4H-silicon carbide (space group #186), S-for-C substitution complexed with an interstitial H atom, 4H polytype, charge +1, on the C site with 4 Si at 1.89 Å, atom: Si with 1 H at 1.50 Å, 3 C at 1.86 Å and 1 S at 2.34 Å, 1.5 Å from the defect
functional: r²SCAN
ground-state q_Bader(Si): 2.73 e
shift in the QTAIM atomic charge of Si from its value in the defect-free crystal: 0.00 e

bare m-HfO2(001) surface, Si atom (bonded to 3 Cl and Si) of intact adsorbed Si2Cl6, 0.95 nm⁻² coverage
functional: r²SCAN on r²SCAN+rVV10 geometries
remark: the surface is metastable, as it has a lower form; at best metastable, as a reacted form is lower
ground-state partial charge on Si from Bader analysis: 1.72 e
Bader atomic charge q(Si) in the core-hole final state, hole charge counted: 1.30 e
ΔN_Bader of the adsorbate (core-hole state minus ground state, overestimates charge transfer): 0.21

silicon (100) surface (2×1) whose dimers each carry one hydrogen atom and one NH2 group, with all the groups on the same side of the row, surface Si atom (bonded to H and 2 Si, and to C of the adsorbate; 1.6 Å below the adsorbate-free surface's top heavy atom) beside reacted HCOOH (inserted into a surface Si-Si bond), 0.85 nm⁻² coverage
functional: r²SCAN on r²SCAN+rVV10 geometries
remark: other products may be lower
ground-state partial charge on Si from Bader analysis: 1.12 e
Bader atomic charge q(Si) in the core-hole final state, hole charge counted: -0.06 e

Si0.5Ge0.5(100)-(2×1):Cl with one Cl per dimer atom, surface Si atom (bonded to Cl and 2 Ge, and to O of the adsorbate; 1.7 Å below the adsorbate-free surface's top heavy atom) beside adsorbed atomic O, 0.82 nm⁻² coverage
functional: r²SCAN on r²SCAN+rVV10 geometries
remark: one random arrangement of the alloy; a bond of the surface opens
ground-state partial charge on Si from Bader analysis: 1.81 e
Bader atomic charge q(Si) in the core-hole final state, hole charge counted: 1.20 e

hydroxylated hexagonal La2O3(0001), with 10.0 OH per nm², Si atom (in Cl2HSi; bonded to H and 2 Cl, and to O of the surface) of reacted SiHCl3 (split into Cl2HSi (on O) and Cl (on La)), coverage 0.83 per nm²
functional: r²SCAN on r²SCAN+rVV10 geometries
remark: one of several forms of this termination; the surface is metastable, as it has a lower form; other products may be lower
ground-state partial charge on Si from Bader analysis: 2.92 e

Si atom dissolved interstitially in amorphous Ta39Al14N47, seeded in the largest open-volume sites and relaxed, site-averaged
functional: r²SCAN
remark: a learned potential made the glass
Bader charge of Si at rest: 0.58 e
atomic volume of Si at its relaxed site from Bader analysis: 12.8 Å³
magnetic moment of Si at rest (not at a saddle point): 0 Bohr magnetons
separation of the silicon atom from its closest neighbor in the relaxed state: 1.90 Å

clean C54-TiSi2(001), surface Si atom (bonded to Si and 4 Ti, and to Hf of the adsorbate; 0.2 Å below the adsorbate-free surface's top heavy atom) beside intact adsorbed HfCp(NMe2)3, 0.64 nm⁻² coverage
functional: r²SCAN on r²SCAN+rVV10 geometries
remark: the thin slab distorts; the surface is metastable, as it has a lower form; partly dissociated, with a bond stretched by over 18%; at best metastable, as a reacted form is lower
ground-state partial charge on Si from Bader analysis: -0.67 e
Bader atomic charge q(Si) in the core-hole final state, hole charge counted: -1.19 e

Pt(111) (clean surface), Si atom (in C3H9Si; bonded to 3 C, and to Pt of the surface) of the adsorbed product of the step SiHMe3 → SiMe3* + H*, 0.94 nm⁻² coverage
functional: r²SCAN on r²SCAN+rVV10 geometries
remark: the program warned about the relaxation's electronic state; the product may have lower forms
ground-state partial charge on Si from Bader analysis: 2.64 e
Bader atomic charge q(Si) in the core-hole final state, hole charge counted: 1.54 e
ΔN_Bader of the adsorbate (core-hole state minus ground state, overestimates charge transfer): 1.00

distorted cubic TaN(100) without adsorbates, Si atom (in I2Si; bonded to 2 I, and to Ta of the surface) of reacted SiI4 (split into I2Si (on Ta) and 2 × I (on Ta)), 0.65 nm⁻² coverage
functional: r²SCAN on r²SCAN+rVV10 geometries
remark: the thin slab distorts; the surface is metastable, as it has a lower form; other products may be lower
ground-state partial charge on Si from Bader analysis: 0.26 e
Bader atomic charge q(Si) in the core-hole final state, hole charge counted: -0.09 e
ΔN_Bader of the adsorbate (core-hole state minus ground state, overestimates charge transfer): 0.99

amorphous Si2N2O surface bearing 1.7 NH2, 3.4 OH and 3.4 NH nm⁻², surface Si atom (bonded to 2 O and N, and to O of the adsorbate; 1.8 Å below the adsorbate-free surface's top heavy atom) beside the adsorbed product of the step NH2* + H2O2 → OOH* + NH3, 0.85 nm⁻² coverage
functional: r²SCAN on r²SCAN+rVV10 geometries
remark: one small patch, and a learned potential made the glass; the surface is metastable, as it has a lower form; the product may have lower forms
ground-state partial charge on Si from Bader analysis: 3.18 e
Bader atomic charge q(Si) in the core-hole final state, hole charge counted: 3.35 e

clean (010) face of orthorhombic NiSi (Pnma, shortest axis b), surface Si atom (bonded to 4 Ni and Si, and to Si of the adsorbate; 0.2 Å above the adsorbate-free surface's top heavy atom; one of 2 alike) beside intact adsorbed SiF2, 0.89 nm⁻² coverage
functional: r²SCAN on r²SCAN+rVV10 geometries
remark: the thin slab distorts; the surface is metastable, as it has a lower form; at best metastable, as a reacted form is lower
ground-state partial charge on Si from Bader analysis: 0.22 e
Bader atomic charge q(Si) in the core-hole final state, hole charge counted: -0.78 e

germanium (100) surface (2×1) whose dimers each carry one hydrogen atom and one OH group, with all the groups on the same side of the row, Si atom (in Cl5Si2; bonded to 2 Cl and Si, and to O of the surface) of the adsorbed product of the step O-H* + Si2Cl6 → O-Si(SiCl3)Cl2* + HCl (SiCl3 = trichlorosilyl), 0.78 nm⁻² coverage
functional: r²SCAN on r²SCAN+rVV10 geometries
remark: the product may have lower forms
ground-state partial charge on Si from Bader analysis: 2.40 e
Bader atomic charge q(Si) in the core-hole final state, hole charge counted: 1.65 e
ΔN_Bader of the adsorbate (core-hole state minus ground state, overestimates charge transfer): 0.30